Simulation summary

HSE06 hybrid DFT run on Nd2USe5 [Pnma] (remark: 4f levels left out) finished: computed band gap = 1.43 eV
r2SCAN+rVV10 run on K6TaAs4 [P6_3mc, hexagonal] finished: states at Fermi level with spin-orbit coupling = 0.84 per eV per atom